DFT results

| Crystal | Case | Theory | Remark | Result |
|---|---|---|---|---|
| isolated neutral Sc–Zr atom pair | lowest electronic state found, relative to the separated-atom limit | scalar-relativistic CCSD(T) | not checked against measurements | interaction energy (1.5 Å apart) 13.07 eV; interaction energy (1.6 Å apart) 7.562 eV; interaction energy (1.8 Å apart) 1.949 eV; interaction energy (2 Å apart) -0.332 eV; interaction energy (2.2 Å apart) -0.506 eV |
| isolated neutral Cl–Ti atom pair | lowest electronic state found, relative to the separated-atom limit | scalar-relativistic LDA | not checked against measurements | interaction energy (0.2 Å apart) 7272.5 eV; interaction energy (0.25 Å apart) 4674.5 eV; interaction energy (0.3 Å apart) 3097.0 eV; interaction energy (0.35 Å apart) 2111.3 eV; interaction energy (0.4 Å apart) 1494.2 eV; interaction energy (0.45 Å apart) 1090.9 eV |
| an isolated pair of neutral P atoms | lowest electronic state found, relative to the separate atoms | scalar-relativistic r2SCAN | not checked against measurements | interaction energy (0.4 Å apart) 1108.3 eV; interaction energy (0.45 Å apart) 812.1 eV; interaction energy (0.5 Å apart) 598.5 eV; interaction energy (0.6 Å apart) 343.4 eV; interaction energy (0.7 Å apart) 211.1 eV; interaction energy (0.8 Å apart) 137.0 eV |
| isolated neutral Ba–Pb atom pair | lowest electronic state found, relative to the separated-atom limit | scalar-relativistic ωB97M-V | not checked against measurements; lacks spin-orbit coupling, which matters here | interaction energy (1.2 Å apart) 170.5 eV; interaction energy (1.3 Å apart) 116.4 eV; interaction energy (1.4 Å apart) 80.70 eV; interaction energy (1.5 Å apart) 56.43 eV; interaction energy (1.6 Å apart) 39.55 eV; interaction energy (1.8 Å apart) 19.24 eV |
| isolated neutral Zr–Sb atom pair | lowest electronic state found, relative to the separated-atom limit | scalar-relativistic ωB97M-V | not checked against measurements | interaction energy (0.35 Å apart) 8122.7 eV; interaction energy (0.4 Å apart) 5575.7 eV; interaction energy (0.45 Å apart) 3976.2 eV; interaction energy (0.5 Å apart) 2943.1 eV; interaction energy (0.6 Å apart) 1704.7 eV; interaction energy (0.7 Å apart) 1008.1 eV |
| an isolated pair of neutral Br and Te atoms | lowest electronic state found, relative to the separate atoms | scalar-relativistic ωB97M-V | not checked against measurements | interaction energy (1.3 Å apart) 66.29 eV; interaction energy (1.4 Å apart) 44.30 eV; interaction energy (1.5 Å apart) 29.00 eV; interaction energy (1.6 Å apart) 18.37 eV; interaction energy (1.8 Å apart) 6.077 eV; interaction energy (2 Å apart) 0.546 eV |
| isolated neutral Na–Ar atom pair | lowest electronic state found, relative to the separated-atom limit | scalar-relativistic PBE0 | not checked against measurements | interaction energy (0.4 Å apart) 962.1 eV; interaction energy (0.45 Å apart) 730.7 eV; interaction energy (0.5 Å apart) 544.0 eV; interaction energy (0.6 Å apart) 306.5 eV; interaction energy (0.7 Å apart) 183.8 eV; interaction energy (0.8 Å apart) 117.7 eV |
| isolated neutral Re–Pt atom pair | lowest electronic state found, relative to the separated-atom limit | scalar-relativistic ωB97M-V | not checked against measurements | interaction energy (1 Å apart) 304.7 eV |